Calculated properties

## gaseous Hf(NHMe)(NMe2)3, name: tris(dimethylamido)(methylamido)hafnium
B2GP-PLYP-D3(BJ)//ωB97X-D3(BJ) results
remark: not checked against measurements
vertical ionization potential: 7.49 eV
adiabatic ionization potential: 6.90 eV

## β-Ga2O3 (space group C2/m, monoclinic), manganese incorporated on the gallium sublattice (Mn_Ga), octahedrally coordinated Ga site, +1 charge state, spin with 3 unpaired electrons
r2SCAN meta-GGA results
Mn off-site displacement Δr: 0.05 Å

## zinc-blende GeSi, oxygen incorporated on the germanium sublattice (O_Ge), charge state -1, 1 unpaired e⁻, O relaxed off-site like an interstitial next to a vacancy, ordered model
r2SCAN meta-GGA results
on-site IFC of O (softest axis): 2.4 eV/Å²
on-site force constant of O along the intermediate principal axis: 4.8 eV/Å²
on-site force constant of O along the stiffest direction: 37.9 eV/Å²

## isolated Ni atom dissolved in a-SiO2 (OH:Si = 1:6), EF − E_VBM = Eg/2
r2SCAN meta-GGA results
remark: not checked against measurements; the glass is a bond-switching model
thermodynamically stable charge state: 1 e